Simulation summary

DFT-HSE06 predicts that a Pd substitutional on Ti (Pd(Ti)) in tetragonal BTO [#99] (remark: the perfect host is probably unstable at 0 K) has a distance from the Pd atom to its nearest neighbour, O (charge 0) of 1.96 Å, a displacement of the Pd atom from the lattice site (charge 0) of 0.16 Å, a distance from the Pd atom to its nearest neighbour, O (charge -1) of 2.03 Å, a displacement of the Pd atom from the lattice site (charge -1) of 0.11 Å, a distance from the Pd atom to its nearest neighbour, O (charge -2) of 2.17 Å and a displacement of the Pd atom from the lattice site (charge -2) of 0.10 Å. DD-RSH-CAM predicts that a Pd interstitial (Pd(i)) in bixbyite scandia has a distance from the Pd atom to its nearest neighbour, O (charge +4) of 1.98 Å, a distance from the Pd atom to its nearest neighbour, O (charge +3) of 2.00 Å, a distance from the Pd atom to its nearest neighbour, O (charge +2) of 2.16 Å, a distance from the Pd atom to its nearest neighbour, O (charge +1) of 2.18 Å and a distance from the Pd atom to its nearest neighbour, O (charge 0) of 2.18 Å. DFT-r2SCAN predicts that Pd on Y's site in rhombohedral YOF [R-3m] has a distance from the Pd atom to its nearest neighbour, O (charge +1) of 1.95 Å, a displacement of the Pd atom from the lattice site (charge +1) of 0.23 Å, a distance from the Pd atom to its nearest neighbour, O (charge 0) of 1.92 Å, a displacement of the Pd atom from the lattice site (charge 0) of 0.84 Å, a distance from the Pd atom to its nearest neighbour, O (charge -1) of 1.98 Å and a displacement of the Pd atom from the lattice site (charge -1) of 1.06 Å. DFT-HSE06 gives a Pd substitutional on Te (Pd(Te)) in alpha-tellurium dioxide (remark: this charge state isn't settled) a distance from the Pd atom to its nearest neighbour, O (charge -2) of 2.01 Å, a displacement of the Pd atom from the lattice site (charge -2) of 0.57 Å, a distance from the Pd atom to its nearest neighbour, O (charge -3) of 2.12 Å, a displacement of the Pd atom from the lattice site (charge -3) of 0.63 Å, a distance from the Pd atom to its nearest neighbour, O (charge -4) of 2.07 Å and a displacement of the Pd atom from the lattice site (charge -4) of 1.03 Å.